1. tetragonal K3MnCl7 (P4/mbm, tetragonal): r2SCAN+U+rVV10 shifted to the HSE06 gap theoretical energy difference ΔE (absorption onset minus band gap) 0.03 eV, direct absorption onset at α = 10 μm⁻¹ 2.23 eV, absorption coefficient at 589 nm from direct transitions 0.00 per μm, ideal PCE at 0.5 μm absorber thickness (direct transitions only) 19.9 %
2. tetragonal NiCo2S4 (nickel cobalt sulfide) (P4_122, tetragonal): r2SCAN magnetic moment per atom 0.2 Bohr magnetons per atom